[PET-OMat-S (machine-learned potential)] Bi₄Ni₄Ce₃La in No. 215: cell volume per atom = 24 Å3/atom